Simulation summary

bare monoclinic HfO2(-111), one impact of a neutral 35 eV Ar atom, incident along the normal, aimed at a point 0.1 Å from the highest Hf atom, on a line that passes 1.69 Å from O at the top and 0.10 Å from Hf 0.9 Å below the top, slab at 0 K, depths below the host's highest atom, negative above it by r2SCAN molecular dynamics (remark: one trajectory, not a mean) => increase in potential energy at t = 1 fs -0.02 eV, increase in potential energy at t = 6 fs -0.03 eV, increase in potential energy at t = 11 fs 0.06 eV, increase in potential energy at t = 16 fs 0.97 eV, increase in potential energy at t = 21.2 fs 8.32 eV, increase in potential energy at t = 26.2 fs 28.75 eV
fragmentation pathway [SiH$_{2}$(CO)]⁺ → SiH(CO) + [H]⁺ (gas phase) by ωB97M-V//ωB97X-D3(BJ) (remark: not checked against measurements) => reaction energy for dissociation at 0 K 7.94 eV